DFT results

[MACE-MPA-0 (machine-learned potential)] cubic ordered PbTe0.75S0.25 [No. 221] (remark: doubtful: the cell and its end members may not have kept one structure): mixing energy relative to PbTe and PbS in the Fm-3m structure = 52.34 meV atom⁻¹